Computed values

Task: estimate the r2SCAN result for Cu4CoBr6F (Cm).
Answer: Curie temperature 54 K, mean field temperature 59 K, Curie Weiss temperature 59 K and magnon bandwidth 21 meV

Q: What does r2SCAN give for Sc6ZnBi2 (P-62m)?
A: The Curie temperature is 580 K, the spin wave stiffness is 475 meV Å² and the exchange stiffness is 5.4 pJ/m.

Task: estimate the r2SCAN result for Ba2ZrIrO6 (Fm-3m).
Answer: Curie temperature 230 K, spin wave stiffness 600 meV Å² and exchange stiffness 1.7 pJ/m

Q: What does r2SCAN give for Y6MoSb2 (P-62m)?
A: The Curie temperature is 76 K, the mean field temperature is 101 K and the Curie Weiss temperature is 101 K.

Q: What does r2SCAN give for Nb3Mo2Fe (Cmmm)?
A: The Curie temperature is 538 K, the mean field temperature is 688 K, the Curie Weiss temperature is 688 K, the magnon bandwidth is 456 meV, the spin wave stiffness is 1370 meV Å² and the exchange stiffness is 7.7 pJ/m.

Task: estimate the r2SCAN result for RhPd2Pt2 (R-3m).
Answer: Curie temperature 353 K

Q: What does r2SCAN give for Sc6MnP2 (P-62m)?
A: The Curie temperature is 632 K, the mean field temperature is 806 K, the Curie Weiss temperature is 806 K, the magnon bandwidth is 216 meV, the spin wave stiffness is 1920 meV Å² and the exchange stiffness is 6.6 pJ/m.

Q: What does r2SCAN give for Sr2TiIrO6 (Fm-3m)?
A: The Curie temperature is 163 K, the mean field temperature is 278 K, the Curie Weiss temperature is 278 K and the magnon bandwidth is 216 meV.

Task: estimate the r2SCAN+U result for Li3Eu2NbN4 (C2/c).
Answer: Curie temperature 26 K, mean field temperature 37 K, Curie Weiss temperature 37 K, magnon bandwidth 5.3 meV, spin wave stiffness 7.8 meV Å² and exchange stiffness 0.32 pJ/m

Q: What does r2SCAN give for Y2FeIn (P4/mmm)?
A: The Curie temperature is 527 K, the mean field temperature is 705 K and the Curie Weiss temperature is 705 K.

Q: What does r2SCAN give for CoNiSi (Pnma)?
A: The Curie temperature is 100 K, the mean field temperature is 126 K and the Curie Weiss temperature is 126 K.

Task: estimate the r2SCAN+U result for EuAl (Pmmn).
Answer: Curie temperature 144 K and mean field temperature 198 K